Al$_{2}$O$_{3}$(0001) (α phase, bare surface), reaction Al(dmae)2* + Hdmae(g) → Al(dmae)3* + H* (on O) (dmae = 2-dimethylaminoethoxide) at a top Al atom (originally bonded to 3 O), 1.37 nm² cell by HSE06-D3(BJ)//r²SCAN+rVV10 (remark: not checked against measurements; a state may be metastable; crowded by its periodic images) -> ΔE of ligand uptake -1.73 eV